First-principles data

At the PET-OMat-S (machine-learned potential) level, CoPdNi2Si2Ge2 (space group Pm) shows a lowest optical phonon frequency at Γ (imaginary shown as negative) of 111.3 1/cm.